{"compound": "chalcopyrite InAgSe₂", "experiment": "a = 6.102, c = 11.69 Å (chalcopyrite, 298 K), density 5.81 g/cm³ (chalcopyrite, X-ray)", "method": "r²SCAN", "unit-cell parameter a [angstrom]": 6.151, "lattice parameter c [angstrom]": 11.88, "ρ_calc [g/cc]": 5.627, "average nearest-neighbour interatomic distance [angstrom]": 2.621, "smallest interatomic separation [angstrom]": 2.609}
{"compound": "AlGaScN₃(110) surface", "space_group": "I4mm", "system": "8.6 Å thick", "method": "LDA", "remark": "doubtful: it includes the strain energy of another functional's geometry", "surface energy σ [J/m2]": 1.2}
{"compound": "rock-salt PbSe", "space_group": "Fm-3m", "experiment": "band gap 0.27 eV (cubic, 300 K)", "method": "WC", "computed energy band gap [eV]": 0.3}
{"compound": "LaYSc2O6", "space_group": "Cm", "method": "PBEsol", "computed energy band gap [eV]": 3.2}
{"compound": "SnHgCO", "space_group": "R3m", "method": "SevenNet-0 (machine-learned potential)", "atomic volume [Å3/atom]": 17}
{"compound": "VTi₄N₅", "space_group": "Immm", "method": "r²SCAN", "atomic volume [Å3/atom]": 9}
{"compound": "B2 AlIr", "space_group": "Pm3̄m", "method": "PBE", "remark": "doubtful", "D(E) averaged from about 0.2 eV below to about 0.2 eV above E_F [states/eV per atom]": 0.236}
{"compound": "AlGaIn₂O₆", "space_group": "P6̄m2", "system": "Pb_In, substituted fraction x = 1/6", "method": "PBEsol+D3(BJ)", "remark": "doubtful: it includes the strain energy of another functional's geometry", "substitution energy [eV]": 2.5}
{"compound": "BiSbTe3", "system": "sheet, under +3% of biaxial strain in its plane", "method": "r²SCAN", "remark": "doubtful", "ionization potential [eV]": 5.4}
{"compound": "TaPt₆GeSi", "space_group": "P6̄", "method": "PBEsol", "ρ_calc [g/cc]": 17.38, "average nearest-neighbour interatomic distance [angstrom]": 2.511, "unit-cell parameter a [angstrom]": 6.945, "lattice parameter c [angstrom]": 3.322, "average nearest-neighbor distance around Ge (CN = 3) [angstrom]": 2.613, "average nearest-neighbor distance around Ta (CN = 3) [angstrom]": 2.565}
{"compound": "MoSiC₂", "space_group": "P6₃mc", "system": "P_C (next to 3 Mo and 1 Si), substituted fraction x = 1/16", "method": "r²SCAN", "substitution energy [eV]": -1.0}
{"compound": "NiLaC₂", "system": "(010) slab, ca. 9 Å thick, in the ordered crystal's own setting", "method": "PBEsol", "E_vac − E_F [eV]": 3.5}